PBEsol gives Na₃LaAc₂Te₆ in C2/m (remark: doubtful) an average electron effective mass of 0.44 m_e. r2SCAN gives Li4Zr2Se3S3 in Cm (remark: doubtful) an average electron effective mass of 1.00 m_e. AM05 predicts that LaAlIn₂O₆ in R3̄ has an average electron effective mass of 0.38 m_e. mTASK predicts that strontium thioaluminate in I422 has an average electron effective mass of 0.57 m_e.